According to HSE06, Y2Pt4MgGa (P-3m1) has a calculated band gap of 0.00 eV.
At the PBEsol level, Sc4Ag2MgAl (R-3m) (under uniaxial strain of +2.25% in the [11-20] direction) shows a density of states within about 0.2 eV of the Fermi level of 1.073 states/eV per atom, an energy relative to the unstrained cell of 2.645 meV/atom and a uniaxial stress, positive in tension of 1.948 GPa.
According to r2SCAN, Ir2Ni4Sn2C (P4/mmm) has a density of states within about 0.2 eV of the Fermi level of 0.613 states/eV per atom.
At the PBEsol level, Sc5Ge3 (P63/mcm) (+3% (0001) biaxial strain, out-of-plane dimension fixed) (remark: doubtful: the average over energy may be far from the value at the Fermi level itself, and can even change the other way) shows a density of states within about 0.4 eV of the Fermi level of 0.753 states/eV per atom.
At the PET-MAD-S 1.6 (machine-learned potential) level, Be2Zn2S3Se (P3m1) shows a lowest optical phonon at the zone centre (negative if imaginary) of 56.97 cm⁻¹.
At the r2SCAN level, NaCu2VS4 (P-42m) (under uniaxial strain of +2.4% in the [110] direction) shows a calculated band gap of 1.10 eV.
At the DD-PBE0 level, RaSrSTe (P21/m) (Pm chemical order, 50% hetero-pairs) shows a calculated band gap of 2.72 eV.
According to MACE-MPA-0 (machine-learned potential), Ta6CuC3S6 (C2/m) has an energy of formation of -0.88 eV per atom.